First-principles data

Ca<sub>2</sub>Au<sub>3</sub>Ga<sub>4</sub>Al (P-4m2, no. 115) by r2SCAN meta-GGA => cell parameter a 4.164 Å, lattice parameter c 11.45 Å
Zr5In (P-62m) by r2SCAN meta-GGA => cell parameter a 5.547 Å, lattice parameter c 5.183 Å
Ti<sub>4</sub>CuAl<sub>3</sub> (P3m1, no. 156) by r2SCAN meta-GGA => cell parameter a 2.876 Å, lattice parameter c 17.94 Å
Cs6Pt3CP5 (P1), middle pair by r2SCAN meta-GGA => cell parameter a 9.298 Å, lattice parameter b 10.24 Å, lattice parameter c 10.27 Å, shortest C···C pair distance d<sub>min</sub> 3.806 Å
MgLu2Ge2 (P4/mbm), Si substituting for Ge, 1 in 12 by r2SCAN meta-GGA => cell parameter a 7.101 Å, lattice parameter c 4.127 Å, mean dopant–neighbour distance over the 9 closest atoms 2.856 Å, relative change in volume per atom -0.278 %
Ga<sub>3</sub>Al<sub>2</sub>BAs<sub>6</sub> (P1, no. 1), point defect Si<sub>Al</sub> (site 1 of 2), 1 in 4 by r2SCAN meta-GGA => cell parameter a 3.920 Å, lattice parameter b 6.781 Å, lattice parameter c 10.32 Å, mean dopant–neighbour distance over the 4 closest atoms 2.411 Å, relative change in volume per atom -0.066 %
In<sub>5</sub>Ga<sub>2</sub>P<sub>5</sub>As<sub>2</sub> (Imm2, no. 44) by r2SCAN meta-GGA => cell parameter a 4.115 Å, lattice parameter b 4.122 Å, lattice parameter c 41.02 Å
AgCu7 (P2/m), Li substituting for Cu (site 5 of 5), 1 in 28 by r2SCAN meta-GGA => cell parameter a 4.476 Å, lattice parameter b 2.608 Å, lattice parameter c 8.549 Å, mean dopant–neighbour distance over the 12 closest atoms 2.602 Å, relative change in volume per atom 0.196 %
rock-salt cadmium monoxide, point defect Te<sub>Cd</sub>, 6.25% Te by r2SCAN meta-GGA => cell parameter a 4.776 Å, mean dopant–neighbour distance over the 6 closest atoms 2.250 Å, relative change in volume per atom 3.311 %
Sb<sub>4</sub>SSe<sub>3</sub>Te<sub>2</sub> (Cm, no. 8) by HSE06+D3 => cell parameter a 7.044 Å, lattice parameter b 4.067 Å, lattice parameter c 19.84 Å
W3ReSe4Te4 (Imm2) by rVV10 => cell parameter a 3.434 Å, lattice parameter b 27.79 Å, lattice parameter c 6.062 Å
U<sub>2</sub>Ir<sub>2</sub>Sn (P4/mbm, no. 127) by GGA-PBEsol => cell parameter a 7.579 Å, lattice parameter c 3.490 Å
Na4OI2 (I4/mmm) by HSE06 hybrid DFT => cell parameter a 4.655 Å, lattice parameter c 16.05 Å, volumetric mass density 3.456 g/cm3, average distance from each atom to its closest neighbor 2.575 Å, shortest interatomic distance d<sub>min</sub> 2.259 Å [measured: a = 4.655, c = 15.94 Å (anti-K2NiF4 type)]
Mn2Pd6Sn (P-1), Ti substituting for Mn, 1 in 8 by GGA-PBEsol => cell parameter a 4.674 Å, lattice parameter b 4.855 Å, lattice parameter c 6.279 Å, mean dopant–neighbour distance over the 12 closest atoms 2.749 Å, relative change in volume per atom 0.163 %
wakefieldite (yttrium vanadate) by GGA-PBEsol => cell parameter a 7.108 Å, lattice parameter c 6.239 Å [measured: a = 7.12, c = 6.29 Å (zircon)]
MnAl<sub>2</sub> (Fddd, no. 70) by r2SCAN meta-GGA (remark: doubtful: the cell's symmetry or starting geometry may have kept it from a lower structure) => cell parameter a 4.794 Å, lattice parameter b 8.019 Å, lattice parameter c 8.808 Å